Within RPBE, an isolated Ir adatom on Os(0001) (remark: the same calculation in r2SCAN+rVV10 missed its lab check on metal adatoms) is found to have an adsorption energy relative to the free atom (negative = bound) of -5.834 eV.

A surface Ge atom (bonded to 3 Ge, and to Si of the adsorbate; 0.1 Å above the adsorbate-free surface's top heavy atom) beside the adsorbed product of the step Ge-H* + SiH2(NEt2)2 → Ge-SiH2(NEt2)* + HNEt2 on H-terminated Ge(100)-(2×1) (one H per dimer atom) (θ = 0.78 nm⁻²) was studied in HSE06 ΔSCF on r2SCAN+rVV10 geometries (remark: its lab check passed, but had no case like this; a 3p hole stands in for the 3d one; the product may have lower forms), where its Ge 3d5/2 core-level binding energy (CLBE, from the surface's pre-adsorption vacuum level, aligned to one measured peak) equals 33.58 eV and its Ge 3d5/2 BE shift from the substrate signal equals -0.12 eV.

Within r2SCAN, a nearest-neighbor Cl_C–B_Si pair in 4H-silicon carbide in #186 (4H host, C1-symmetric defect of net charge -1) is found to have an average distance between the defect B atom and 3 neighboring C atoms of 1.649 Å and a total spin magnetic moment of 1 Bohr magnetons.

A C atom (in C2H5Zn; bonded to 3 H and C) of the adsorbed product of the step N-H* + ZnEt2 → N-ZnEt* + C2H6 on AlN(10-10) surface with every topmost Al capped by one NH2 and every topmost N by one H (θ = 1.08 nm⁻²) was studied in HSE06 ΔSCF on r2SCAN+rVV10 geometries (remark: not checked against measurements; the product may have lower forms), where its C 1s CLS referenced to C bonded to 3 H and C in the free ZnEt2 molecule equals -1.19 eV.